Computed values

methylated amorphous SiO$_{2}$ with 2.8 Si-CH$_{3}$/nm² and 1.4 OH/nm² (model of SiOCH), pentakis(dimethylamido)tantalum adsorbed on a full inhibitor layer of acetic acid (bound by AcOH + OH* → C2H3O2* + H2O; 0.7 per nm²), slab cell with a surface area of 1.45 nm² / HSE06-D3(BJ)//r²SCAN+rVV10 (remark: not checked against measurements; one patch of a glass that a learned potential made; the slab may have a lower form) / adsorption energy for molecular (undissociated) adsorption, negative if favourable -0.77 eV